DFT results

ωB97M-V without VV10//ωB97X-D3(BJ) gives gaseous IrMeCl (name: chloro(methyl)iridium) (remark: a ground state's spin is unsure) a dipole moment of 3.07 D.

r²SCAN gives an O atom (bonded to 2 Ga and 2 Zn; 3.41 Å from the defect) at interstitial H (charge +1; as a hydroxyl; nearest metals Ga at 2.5 Å, Zn at 2.5 Å, Ga at 2.7 Å, Ga at 3.4 Å and In at 3.4 Å) in amorphous phase of InGaZnO4 (270 K/ps quench) (remark: such values missed their lab check; a learned potential made the glass) a quadrupole coupling C_Q of ¹⁷O of -1.88 MHz and a field-gradient asymmetry η of 0.37.

ωB97M-V/C-PCM//B3LYP-D4 predicts that the process As(OH)2(OAs(OH)2) + H2O → As(OH)3 + As(OH)3 under aqueous conditions (1 M undissociated species in pure water, implicit solvent only) (remark: checked against only a few measurements) has a Gibbs energy of reaction at 25 °C of -9.1 kJ/mol.

ωB97X-D3(BJ) predicts that gaseous GaBr3(OMe2)⁺ (doublet, cation of: tribromo(dimethyl ether)gallium) has a shortest Ga-Br distance (center to ligand) of 2.221 Å, a longest Ga-Br distance (center to ligand) of 2.356 Å, a Ga-O distance of 1.931 Å, a smallest Br-Ga-Br angle of 76 degrees, a largest Br-Ga-Br angle of 126 degrees and a smallest Br-Ga-O angle of 106 degrees.

HSE06 (partly with r²SCAN force constants) + T-matrix and Boltzmann transport gives a Zr atom occupying a C lattice site in 3C-carborundum (charge state 0, optimized geometry with off-center Zr, similar to an interstitial-vacancy complex) (remark: the same calculation in r2SCAN missed its lab check; may not be converged in the phonon mesh; from a small supercell, whose images affect the defect strongly) a threshold defect concentration (lowering the lattice thermal conductivity at 300 K by 10%) of 1.3e+18 cm⁻³ and a threshold defect concentration (lowering the lattice thermal conductivity at 300 K by 50%) of 2.4e+19 cm⁻³.

r²SCAN predicts that Cl substituting for O in amorphous Al2O3 sandwiched between Mo(110) electrodes (at interface 1, 1.8 Å away from the last atomic plane of the electrode, bonded to 1×Al and 3×Mo, 8.9×10¹³ cm⁻²) (remark: one site in one model; includes another atom's leaving its site; includes a wider rearrangement of the stack; only its sign was checked against measurements) has a shift of the electron barrier (positive if the effective work function rises) of -0.63 eV.

rev-vdW-DF2 gives the band of the O-H stretch of OH bonded to Al (5 modes per cell) on hydroxylated (1-102) surface of α-Al2O3 at OH coverages of 4.1 nm⁻² (terminal) and 4.1 nm⁻² (bridging) (simulation cell of 1.2 nm²) (remark: not checked against measurements) an infrared intensity (per cell, field normal to the surface) of 76 km/mol.

B2GP-PLYP-D3(BJ)//ωB97X-D3(BJ) predicts that the GeHF2 + H⁺ + 2e⁻ channel in the electron ionization of gas-phase GeH2F2 (remark: not checked against measurements) has a thermochemical threshold energy at 0 K of 17.07 eV.

ωB97M-V/SMD//B3LYP-D4 with no outer waters predicts that the BiCl5(H2O)²⁻ ion in water solution (six-coordinate octahedral, total spin 0) has an intrinsic atomic orbital charge on Bi of 1.33 e, a mean intrinsic atomic orbital charge per Cl ligand of -0.68 e, an intrinsic atomic orbital charge on the water ligand of 0.09 e and an intrinsic atomic orbital charge on the most positive H of 0.424 e.

HSE06 on r²SCAN+rVV10 geometries gives Pca2₁ Hf0.5Zr0.5O2 with 18.8% Fe on cation sites, compensated by vacancies on 4.69% of O sites (zero stress, single Hf13Zr13Fe6O61 SQS, homogeneous polarization switching via the tetragonal phase) (remark: not checked against measurements; an electronic state is unsure; the tetragonal structure is no minimum here, so the path may pass by others) a switching barrier of 33.4 meV per formula unit.

r²SCAN+rVV10 predicts that a gain peak (mostly the antisymmetric stretch of H bonded to two Si) in the infrared difference spectrum (after less before, reacting groups only, field normal to the surface, 20 cm-1 line width) of the step Si2H6(g) → Si2H5* + H* (at the two atoms of one dimer (bare Si and bare Ge)) on bare silicon (001) surface with a 2×1 reconstruction (simulation cell of 2.4 nm²) (remark: not checked against measurements; this method's intensities are noisy on Si and Ge, and weak ones by twofold or more; the product may have lower forms) has an infrared intensity gained (per cell, as that of one line of the same height) of 110 km/mol.

rev-vdW-DF2 gives HfI4 adsorbed on bare C54-TiSi2(001) (coverage 0.64 per nm², intact) (remark: not checked against measurements; the thin slab distorts; the surface is metastable, as it has a lower form) an adsorption energy (negative if bound) of -4.68 eV.

PBE0-D3(BJ)//ωB97X-D3(BJ) gives gaseous Bi(OMe) (name: methoxobismuth) (remark: not checked against measurements) a vertical ionization energy of 7.69 eV, an adiabatic ionization energy of 7.63 eV, a vertical electron affinity of 1.09 eV, an adiabatic electron affinity of 1.26 eV and an anion vertical detachment energy of 1.26 eV.

r²SCAN+rVV10 predicts that a Mo atom (bonded to 6 F, and to Rh of the surface) of intact adsorbed MoF6 on bare Rh(111) surface (areal coverage of 1.01 per square nanometer) has a shortest bond length Mo-F of 1.85 Å, a longest bond length Mo-F of 2.10 Å, a bond length Mo-Rh (to the surface) of 2.28 Å and a height above the adsorbate-free surface's top heavy atom of 2.3 Å.

ωB97M-V//PBE0-D3(BJ) gives the gas-phase reaction GaH2(NCO) → GaH + HNCO (remark: not checked against measurements) a reaction enthalpy at 298 K of 142.1 kJ/mol, a Gibbs energy of reaction at 298 K and 1 bar of 104 kJ/mol, a Gibbs energy of reaction at 500 K and 1 bar of 77 kJ/mol and a Gibbs energy of reaction at 700 K and 1 bar of 50 kJ/mol.

HSE gives Ti at an interstitial site in bixbyite indium sesquioxide (space group Ia-3) (remark: a lower state may be missing; this method missed its lab check on levels) a zero phonon line (hole capture at charge +3) of 2.06 eV, a relaxation energy (hole capture at charge +3) of 1.25 eV, a mean phonon energy (hole capture at charge +3) of 61 meV, a lower bound on the Huang Rhys factor (hole capture at charge +3) of 20.4, a classical barrier to nonradiative capture (hole capture at charge +3) of 0.13 eV and an emission peak if radiative (hole capture at charge +3) of 0.81 eV.

r²SCAN predicts that Ag on Hf's site in monoclinic HfO2 (space group P21/c) (net spin 1 μB at charge 0 and 0 μB at charge -1) (remark: one charge is never the lowest (negative U); this method missed its lab check) has a transition level above valence band (0/-1) of 0.40 eV and a transition level below conduction band (0/-1) of 4.18 eV.

RPBE//rev-vdW-DF2 gives the elementary step Mo(C6H6)(CO)3* + * → Mo(C6H6)(CO)2* + CO* on Mo(110) (remark: it probably has a faster way to split) an activation barrier from the adsorbed reactant of 0.55 eV and an energy of the transition state relative to the gas-phase reactant of -2.12 eV.

rev-vdW-DF2//r²SCAN+rVV10 gives the reaction Hf(OtBu)4 → Hf(OtBu)3* + OtBu* (Hf(OtBu)4 = tetrakis(tert-butoxo)hafnium) on pristine Cu(111) (supercell area of 1.48 nm²) (remark: not checked against measurements) a reaction energy (from the separated reactants to the adsorbed products, with the surface annealed) of -1.26 eV.

r²SCAN gives V_OH defect (one H inside an O vacancy) in a-In-Ga-Zn-O with In:Ga:Zn = 1:3:2 (defect charge state +1, H forming bonds of 1.62 Å with Ga and of 2.16 and 2.18 Å with Zn, minimum H–O separation 2.56 Å) (remark: a learned potential made the glass; this method's wavenumbers just missed their lab check) a highest harmonic wavenumber of H of 1656 cm-1 and a Bader charge of H of -0.47 e.

LAK on r²SCAN geometries gives an O atom (bonded to 3 Ga; 3.82 Å from the defect) at an O vacancy holding one H (charge -1; as H on metal; the missing O was bonded to 4 Ga; nearest metals Ga at 1.2 Å, Ga at 1.5 Å, Ga at 3.2 Å, Ga at 3.4 Å and Ga at 3.4 Å) in amorphous form of Ga2O3 (remark: such values missed their lab check; a learned potential made the glass; metals trap two of the electrons, and in HSE06 such forms are almost never as stable as charge +1) a quadrupole coupling C_Q of ¹⁷O of 5.31 MHz.

transition-state theory on r²SCAN+rVV10 gives the reaction [C4H9O3P]H* + MoCl5 → [C4H9O3P]MoCl4* + HCl at a full inhibitor layer of butylphosphonic acid (bound by BuPO3H2 + OH* → PC4H10O3* + H2O; 0.7 per nm²) on methylated amorphous SiO2 (a model of SiOCH), with 2.8 Si-CH3 and 1.4 OH per nm² (1.45 nm² cell, gas at 10 Pa) (remark: not checked against measurements; one patch of a glass that a learned potential made; the slab may have a lower form; with estimated vibrations) a Arrhenius activation energy of the reaction from the adsorbed state (400 °C) of 0.93 eV, a log10 of the prefactor of the reaction from the adsorbed state in s⁻¹ (400 °C) of 13.2, a log10 of the rate constant of the reaction from the adsorbed state in s⁻¹ (400 °C) of 6.2 and a log10 of the reaction probability per collision (400 °C) of -1.9.

r²SCAN ΔSCF gives an O atom (neighbours In at 2.11 Å (which has 4 O), In at 2.19 Å (6 O), In at 2.27 Å (6 O), In at 2.45 Å (5 O); 2.59 Å from the defect) at an O vacancy (charge +2; the missing O was bonded to 3 In; nearest metals In at 2.3 Å, In at 2.5 Å, In at 2.6 Å, In at 2.6 Å and Ga at 3.5 Å) in In-Ga-O in the amorphous phase (In:Ga at. ratio 3:1) (remark: not checked against measurements; a learned potential made the glass; without the cell's charged background, about 0.2 eV higher per unit of positive charge) a core-level O 1s binding-energy shift (relative to its element's mean in the defect-free film) of 0.25 eV.

HSE06 on r²SCAN+rVV10 geometries gives Gd in place of Zr at the 180° domain wall on (010) in polar orthorhombic (Pca21) ZrO2 (with the tetragonal pattern kept and the polar layers in register, charge -1, defect at (0, 0, 0) of the non-polar parent's cell, one defect per 54 Å² of wall) (remark: not checked against measurements; the wall slides freely from some places; uncorrected for its images' field, which can attract the wall) a binding energy to the wall (positive if they attract) of 0.181 eV.